[optB86b-vdW on r2SCAN geometries] cubic NiSi2 (Fm-3m, No. 225), vacancy-mediated migration of tungsten, on the Ni sublattice, in a pair with one Ni vacancy (remark: not checked against measurements): solute-vacancy binding energy (positive if they attract) = 0.18 eV
[optB86b-vdW on r2SCAN geometries] tetragonal Al3Ru2 (I4/mmm, No. 139), vacancy-mediated migration of chromium, on the Ru sublattice, in a pair with one Ru vacancy (remark: not checked against measurements): solute-vacancy binding energy (positive if they attract) = 0.03 eV